BiVSe₄ (P2₁/m) (P21 starting geometry) was studied in PET-OMat-S (machine-learned potential) (remark: without LO-TO splitting), where its top zone-centre optical mode equals 378 cm-1.
Hf₃ZrNb₂N₆ (P3m1) was studied in GGA-PBE, where its N(E) within ~0.4 eV of E_F equals 0.343 states/eV per atom.
Mg4Te3Se (P-43m) was studied in PET-MAD-S 1.6 (machine-learned potential), where its mean atomic volume equals 31.7 Å³ per atom.
Within GGA-PBE, Li₇VAs₄ (C2/c) (remark: doubtful: it includes the strain energy of another functional's geometry) is found to have a formation energy of -0.66 eV per atom.
CoPtGeSi (P4mm) was studied in GGA-PBEsol, where its density equals 10.93 g/cm³, its average nearest-neighbor distance ⟨d_NN⟩ equals 2.371 angstrom, its lattice parameter a equals 3.289 angstrom, its cell parameter along the c axis equals 4.981 angstrom and its mean Pt-site bond distance (CN = 12) equals 2.760 angstrom.
Within r2SCAN meta-GGA, manganese(II) sulfide (F4̄3m) (at 2 GPa) (remark: doubtful: it includes the strain energy of another functional's geometry) is found to have an enthalpy relative to the NiAs-type phase of -317.5 meV per atom.
Cs₂Ni₂As₂O₇ (Imm2) was studied in PBE+U, where its maximum atom-resolved spin moment equals 2.050 μ_B.
Experimentally, NaNO3 (R-3c) has a static permittivity of 5.2 (293 K). calcite-type sodium nitrate was studied in GGA-PBE, where its static dielectric constant κ equals 5.6.
WMoSSe3 (P3m1) (+1.5% shear strain between [1-100] and [11-20]) was studied in GGA-PBE, where its hole effective mass (harmonic mean over directions) equals 0.917 m_0.
MgZnF4 (Cmmm) (-2.25% biaxial strain in the (001) plane) was studied in DFT-LDA, where its mean atomic volume equals 10.5 Å³ per atom.
Within SevenNet-0 (machine-learned potential), GeHf₃C₃Sn (P3m1) (at 6 GPa) is found to have a mean atomic volume of 17.1 Å³ per atom.
Within MS2, a 2D sheet of GeSn₂S₃Se₃ is found to have a CBM effective mass of 0.33 m_0.
demicheleite-(Br) (BiSBr) (Pnma) was studied in rVV10, where its wavenumber of the lowest-lying optical phonon at the Brillouin zone centre (negative if imaginary) equals 25.73 cm-1.
MgZnSi₂O₆ (R3) was studied in GGA-PBE, where its CBM effective mass equals 0.39 m_0.
TaNbO₅ (P2/m) was studied in MACE-MPA-0 (machine-learned potential) (remark: doubtful: it relaxed to a cell whose proportions differ from the given one's by over 8%), where its mean atomic volume equals 17.5 Å³ per atom.
Within r2SCAN+D3(BJ), AlB₃N₄ (Imm2) (at 3 GPa) (remark: doubtful) is found to have a CBM effective mass of 0.83 m_0.
Rb₂FeZn₄Sb₄ (Cmcm) was studied in GGA-PBE, where its magnetization M equals 0.00 Bohr magnetons per atom.
CaMg₂PBi (P3m1) was studied in PET-OMAD-S (machine-learned potential), where its wavenumber of the lowest-lying optical phonon at the Brillouin zone centre (negative if imaginary) equals 102.5 cm-1.
Within GGA-PBEsol, ZrSiC₂ (R3m) is found to have a formation energy of 0.03 eV per atom.
BaSrHfZrO₆ (P4₂/mmc) was studied in HSE06@PBE, where its calculated energy gap equals 5.27 eV.
Within WC, MgVPBr (Pmm2) is found to have a N(E) within ~0.2 eV of E_F of 0.665 states/eV per atom, an average Fermi velocity of 2.199 10⁵ m/s, an electron spin polarization in an energy window around E_F of 92.05 % and a maximum atom-resolved spin moment of 2.333 μ_B.
Within GGA-PBE, SnSi₂Ge₃ (I4̄m2) ((001) biaxial strain, ε = +1.5%) (remark: doubtful: the gap is so narrow that the bands may be crossed or inverted) is found to have a calculated energy gap of 0.05 eV.
Within GGA-PBEsol, LiAg2F6 (P321) is found to have a lattice parameter a of 5.358 angstrom, a cell parameter along the c axis of 4.789 angstrom, a density of 4.695 g/cm³ and an average nearest-neighbor distance ⟨d_NN⟩ of 1.975 angstrom.
VWC (Pmn21) (-0.8% uniaxial strain along [100]) was studied in MACE-MPA-0 (machine-learned potential), where its mean atomic volume equals 11.7 Å³ per atom.